Task: estimate the r2SCAN meta-GGA result for Ta2VNi6Ga3 [Cmcm].
Answer: K0 193 GPa

Q: What does DFT (PBEsol) give for a (2 1 0)-oriented surface of iron cobalt boride FeCoB [Fmmm, #69]?
A: The work function Φ is 4.68 eV.

Q: What does r2SCAN meta-GGA give for Ba₃Fe₂Sc₂As₂O₅ [I4/mmm, #139]?
A: The K0 is 88 GPa.

Q: What does r²SCAN, quasi-harmonic to first order give for orthorhombic-I hafnia [Pbca, #61]?
A: The mean linear thermal expansion coefficient at 300 K from r2SCAN is 5.7 10⁻⁶/K, the average linear thermal expansion coefficient from 300 to 1000 K calculated with r2SCAN is 6.9 10⁻⁶/K, the average Grüneisen parameter at 300 K (r2SCAN) is 1.44 and the αV BT (300 K, r²SCAN) is 4.07 MPa/K.
When HfO2 (phase not stated) is measured, the linear thermal expansion coefficient is 6.8 10⁻⁶/K.

Task: estimate the r²SCAN+rVV10 result for a (202̄1)-oriented surface of gallium tin antimonide GaSnSb [P6₃mc, #186].
Answer: surface energy γ 0.64 J/m2

Q: What does r²SCAN+U give for RbKMnV2O7 [P42/mnm]?
A: The volume per atom is 17.6 Å³/atom.

Task: estimate the r²SCAN+rVV10 result for ThZr₂Se₃S₃ [C2/m, #12].
Answer: formation enthalpy -1.79 eV atom⁻¹

Q: What does r²SCAN+U give for the strontium manganese oxide Sr₂Mn₂O₅ [Pbam, #55]?
A: The ρ is 5.35 g/cm^3 and the signed distance to the hull of all other phases (positive above) is -20 meV atom⁻¹.